First-principles data

## PtCoO$_2$ [R-3m], substitutional Cd on the Co site (CdCo), 1 in 7
PBEsol results
remark: doubtful
electronic DOS in a window of about ±0.4 eV centered on the Fermi energy: 0.589 states/eV per atom

## Hf$_4$Ti$_4$C$_5$ [R3m]
HISS results
electronic DOS in a window of about ±0.4 eV centered on the Fermi energy: 0.307 states/eV per atom

## Ta2WMo3N4 [P4mm]
r2SCAN+rVV10 results
electronic DOS in a window of about ±0.4 eV centered on the Fermi energy: 0.286 states/eV per atom

## Mo$_3$Ge$_2$Si$_4$ [I4/mmm], substitutional Bi on the Ge site (BiGe), 10% Bi
PBEsol results
electronic DOS in a window of about ±0.4 eV centered on the Fermi energy: 0.186 states/eV per atom